Calculated properties

We ran PBE on PbGeTi<sub>2</sub>O<sub>6</sub> in I4mm (remark: doubtful) and found that its electron effective mass is 1.27 m_e. We ran LDA on an arsenic-for-antimony substitution (As<sub>Sb</sub>) (next to 6 Te) in GeSb<sub>2</sub>STe<sub>3</sub> in R3m (1 in 8) (remark: doubtful: it includes the strain energy of another functional's geometry) and found that its substitution energy is 0.24 eV.